First-principles data

When Bi2Al4O9 in Pbam (element: Al) is calculated with r2SCAN, initial state alone, the mean initial-state estimate of the Al 2p3/2 binding energy is 69.53 eV and the range of the initial-state estimates of Al 2p3/2 over the sites is 0.50 eV.
When the (10-17) surface of Ta3C in R-3m is calculated with r2SCAN, the surface energy is 2.87 J/m².
We ran HSE06 on Ba₃Mo₂O₉ in R3̄m, no. 166 and found that its energy of formation is -2.55 eV per atom.
We ran r2SCAN on CaSn2O4 in Imma and found that its shear modulus is 19 GPa and its Young's modulus is 53 GPa.
We ran r2SCAN on orthorhombic beryllium silicon nitride (spin-paired calculation) and found that its density is 3.24 g/cm³ and its cohesive energy is 5.91 eV/atom. In experiments on BeSiN2 (Pna21), the density is 3.24 g/cm³ (298 K, X-ray).
We ran the RPA on formation and cohesion (on r2SCAN's orbitals) on Y3IrO in Cmcm and found that its formation energy by the RPA is -1.69 eV per atom and its cohesive energy by the RPA is 6.19 eV per atom.
When the (001) surface of MgZr4N5 in I4/m is calculated with the study of adsorption in HSE06 (starting from r2SCAN's structures), the adsorption energy of H by HSE06 is -0.08 eV, the adsorption energy of S by HSE06 is -0.96 eV and the adsorption energy of H less that of S by HSE06 is 0.87 eV.
We ran LDA on NaBaGe in Cmcm, no. 63 and found that its shear modulus is 14 GPa and its Young's modulus is 34 GPa.